With mTASK, we obtain for SbAsS3 [No. 31] a hole effective mass m_h* harmonically averaged over directions of 0.726 m₀.
Calculations on CuTl3As2Se2 [P-4m2] with GGA-PBEsol yield a c44 of 25.00 GPa, a polycrystalline Poisson's ratio ν (Hill average) of 0.339, a v_L (polycrystal) of 3.183 km/s, a transverse acoustic velocity v_T in polycrystalline form of 1.572 km/s and a Debye characteristic temperature from elastic data of 173.7 K.
With HSE12s+SOC, we obtain for In3AlTe6 [No. 146] a V/N of 30.8 Å3/atom.
Calculations on CdH4O2Br2 [C2/m] (on the lattice of MgH4O2Br2) with r²SCAN (remark: without LO-TO splitting) yield a highest optical phonon frequency at Γ of 3588 cm-1.
Calculations on ZrMnCoGe [No. 216] with HISS yield a calculated band gap of 1.51 eV.
Calculations on MnPd2PtO6 [No. 65] (+0.75% biaxial strain in the (001) plane) with r²SCAN yield a lowest optical phonon frequency at Γ (imaginary shown as negative) of 116.2 cm-1.
Calculations on CaBi2SO3 [Cm] with r²SCAN yield a theoretical density of 6.001 g/cc, an average nearest-neighbor distance of 2.234 angstrom, an a-axis length of 11.24 angstrom, a length of lattice vector b of 3.562 angstrom, a unit-cell edge length c of 7.652 angstrom and a conventional unit cell angle β of 103.6 degrees.
Calculations on PdPtAgGa [No. 139] with HSE yield a lowest optical phonon frequency at Γ (imaginary shown as negative) of 80.38 cm-1.
With HISS, we obtain for MoRuNiAl [No. 216] (on the lattice of TiRuNiAl) a calculated band gap of 0.00 eV.
Calculations on VRu2Si [Fm-3m] (at 5 GPa) with WC (remark: not the ground state) yield a total magnetic moment per atom of 0.21 μ_B/atom.
Calculations on Nb8MoW [No. 2] with r²SCAN yield a V/N of 17.5 Å3/atom.
Calculations on 2H-WSe2 [P63/mmc] (+4.5% shear strain between [1-100] and [11-20]) with rVV10 yield a strain energy of 9.334 meV atom⁻¹ and a σ_shear of 3.102 GPa.